Computed values

PET-OMat-S+D3(BJ) (machine-learned potential) predicts that Cs5Sr2Sb3 (I4/mmm) has a bulk elastic modulus of 16 GPa. PBE gives TaW (Cmmm) (remark: doubtful: it includes the strain energy of another functional's geometry) a formation enthalpy of -0.05 eV atom⁻¹. PBE gives a neutral O vacancy (next to 1 Ge and 2 Sn) in Sn2GeSiO8 (Cmmm) (24-atom cell) a computed widest band gap in the vicinity of the Fermi level of 1.579 eV and a computed energy separation between the highest filled and lowest empty states of 1.579 eV. PBEsol gives Si substituting for As (next to 1 Ga and 3 In) in InGaPAs (P3m1) (1 in 8) an a-axis length of 4.044 angstrom, a lattice parameter c of 13.50 angstrom, an average distance from the dopant site to its 4 nearest neighbors of 2.492 angstrom and a relative change in volume per atom of -0.571 %.